Computed values

Q: What does r²SCAN give for tetragonal Bi2Eu2OYb2 in No. 139 (+4.5% equibiaxial strain in (001)) (remark: doubtful: the average over energy may be far from the value at the Fermi level itself, and can even change the other way)?
A: The N(E) within ~0.2 eV of E_F is 0.766 states/eV per atom.

Task: estimate the MS-PBEl result for rhombohedral Nb5Re2 in No. 166.
Answer: N(E) within ~0.2 eV of E_F 0.526 states/eV per atom

Q: What does AM05 give for tetragonal ordered In0.5Ga0.5As0.25Sb0.75 in No. 99?
A: The N(E) within ~0.2 eV of E_F is 0.578 states/eV per atom.

Task: estimate the MS0 result for monoclinic Ag5Pd4 in No. 12.
Answer: N(E) within ~0.2 eV of E_F 0.379 states/eV per atom

Task: estimate the GGA-PBEsol result for tetragonal AuTiTl2 in No. 123.
Answer: N(E) within ~0.2 eV of E_F 0.550 states/eV per atom and avg. Fermi velocity v_F 4.284 10⁵ m/s

Q: What does HSE06 give for ScAgGe2 in P4/nmm?
A: The N(E) within ~0.2 eV of E_F is 0.397 states/eV per atom, the Hill shear modulus is 48.28 GPa, the modulus of elasticity (Hill average) is 122.8 GPa, the elastic constant C11 is 145.8 GPa, the elastic constant C12 is 77.90 GPa and the elastic constant C13 is 56.62 GPa.

Task: estimate the r²SCAN result for rhombohedral N4NbTi2Zr in No. 160.
Answer: N(E) within ~0.2 eV of E_F 0.428 states/eV per atom

Task: estimate the SCAN result for orthorhombic Al5NbNiTa in No. 25.
Answer: N(E) within ~0.2 eV of E_F 0.611 states/eV per atom

Q: What does GGA-PBEsol give for trigonal Au2BiIn2 in No. 164 (remark: doubtful: the k-mesh, or the interpolation on it, may be too coarse)?
A: The N(E) within ~0.2 eV of E_F is 0.412 states/eV per atom.

Q: What does HSE06 give for monoclinic Au3Co3Fe in No. 8?
A: The N(E) within ~0.2 eV of E_F is 0.243 states/eV per atom, the spin polarization ratio near the Fermi energy is -16.89 % and the maximum spin magnetic moment on a single atom is 3.387 μB.

Q: What does GGA-PBEsol give for orthorhombic Ga2LaZn in No. 63?
A: The N(E) within ~0.2 eV of E_F is 0.397 states/eV per atom.

Task: estimate the mTASK result for tetragonal Au3SbSr4 in No. 139 (-2% equibiaxial strain in (001)).
Answer: N(E) within ~0.2 eV of E_F 0.480 states/eV per atom

Task: estimate the HISS result for tetragonal AuIn2Ni5 in No. 139.
Answer: N(E) within ~0.2 eV of E_F 0.235 states/eV per atom and maximum spin magnetic moment on a single atom 0.985 μB

Task: estimate the WC result for φ-AgIn2 in I4/mcm.
Answer: N(E) within ~0.2 eV of E_F 0.409 states/eV per atom

Q: What does HSEsol give for V3B4 in Immm (+3% uniaxial strain along [001])?
A: The N(E) within ~0.2 eV of E_F is 0.284 states/eV per atom.

Task: estimate the AM05 result for tetragonal La3RhSe2 in No. 139.
Answer: N(E) within ~0.2 eV of E_F 0.810 states/eV per atom

Q: What does rev-vdW-DF2 give for 1T-MoS2 in P-3m1 (at 2 GPa)?
A: The N(E) within ~0.2 eV of E_F is 0.456 states/eV per atom and the avg. Fermi velocity v_F is 3.876 10⁵ m/s.

Task: estimate the r2SCAN-L result for PuAsTe in P4/nmm.
Answer: N(E) within ~0.2 eV of E_F 0.822 states/eV per atom, spin polarization ratio near the Fermi energy 75.99 % and maximum spin magnetic moment on a single atom 4.815 μB

Q: What does GGA-PBEsol give for tetragonal AlCuMoNi in No. 99 (+2% equibiaxial strain in (100), other strain components zero)?
A: The N(E) within ~0.2 eV of E_F is 0.536 states/eV per atom, the avg. Fermi velocity v_F is 4.584 10⁵ m/s and the mean in-plane stress (negative in compression) is 7.625 GPa.

Q: What does optB88-vdW give for tetragonal Ni3Zn in No. 139?
A: The N(E) within ~0.2 eV of E_F is 1.216 states/eV per atom, the avg. Fermi velocity v_F is 1.947 10⁵ m/s, the spin polarization ratio near the Fermi energy is -52.50 % and the maximum spin magnetic moment on a single atom is 0.381 μB.

Task: estimate the LDA result for HoFe3B2 in P6/mmm (remark: doubtful).
Answer: N(E) within ~0.2 eV of E_F 1.948 states/eV per atom

Q: What does r2SCAN+SOC give for PdAgZnTl in F-43m?
A: The N(E) within ~0.2 eV of E_F is 0.342 states/eV per atom and the avg. Fermi velocity v_F is 9.806 10⁵ m/s.

Task: estimate the GGA-PBEsol result for Sr2MgPBi in P4/mmm.
Answer: N(E) within ~0.2 eV of E_F 0.100 states/eV per atom

Q: What does HSE06 give for Ru3Ni3Ge2Si2 in Cm (+1% biaxial strain in the (010) plane, other dimensions held)?
A: The N(E) within ~0.2 eV of E_F is 0.340 states/eV per atom, the energy relative to the unstrained structure is 3.170 meV per atom and the mean in-plane stress (negative in compression) is 3.685 GPa.